Simulation summary

Q: What does r²SCAN give for PrErCu2O2S2 [P4mm]?
A: The electron mass (in the ab plane) is 0.32 m_e and the electron mass (along c) is 0.62 m_e.

Task: estimate the r²SCAN+U result for Li2MoOF5 [Cm].
Answer: electron mass (along a) 7.4 m_e and electron mass (along b) 28 m_e

Task: estimate the r²SCAN+rVV10 result for C10H12BrNO3S [P2_1].
Answer: electron mass (along b) 5.6 m_e and electron mass (along a) 22 m_e

Task: estimate the r²SCAN+rVV10 result for C3HF6KO4S2 [C2/c].
Answer: electron mass (at 12° from c) 1.7 m_e, electron mass (along b) 2.2 m_e and electron mass (at 12° from the normal to the bc plane) 11 m_e

Task: estimate the r²SCAN+rVV10 result for rubidium neodymium erbium telluride (Rb2NdErTe4) [P2/m].
Answer: electron mass (along b) 0.40 m_e, electron mass (at 4° from a) 0.49 m_e and electron mass (at 4° from the normal to the ab plane) 0.79 m_e

Q: What does r²SCAN+rVV10 give for SeOF2 [P2_1]?
A: The electron mass (at 8° from a) is 1.8 m_e, the electron mass (along b) is 7.7 m_e and the electron mass (at 8° from the normal to the ab plane) is 8.2 m_e.

Q: What does r²SCAN+rVV10 give for KAgZn2Cl6 [C2/c]?
A: The electron mass (at 20° from the normal to the ab plane) is 0.38 m_e, the electron mass (at 20° from a) is 0.43 m_e and the electron mass (along b) is 0.50 m_e.

Q: What does r²SCAN give for barium aluminum sulfide (BaAl4S7) [Pmn2_1]?
A: The electron mass (along a) is 0.25 m_e, the electron mass (along c) is 0.92 m_e and the electron mass (along b) is 1.5 m_e.

Q: What does r²SCAN give for cesium gold oxide (Cs4Au2O) [C2/m]?
A: The electron mass (at 4° from [10−1]) is 0.32 m_e, the electron mass (along b) is 0.54 m_e and the electron mass (at 19° from [101]) is 1.1 m_e.

Q: What does r²SCAN give for CaBeSbH [P3m1]?
A: The electron mass (in the ab plane) is 0.45 m_e and the electron mass (along c) is 0.66 m_e.

Q: What does r²SCAN+U give for lithium vanadium fluoride (Li2VF4) [Imma]?
A: The electron mass (along b) is 0.65 m_e, the electron mass (along a) is 0.69 m_e and the electron mass (along c) is 0.81 m_e.

Task: estimate the r²SCAN result for lithium gadolinium selenide (LiGdSe2) [I4_1/amd].
Answer: electron mass (in the ab plane) 0.83 m_e and electron mass (along c) 0.63 m_e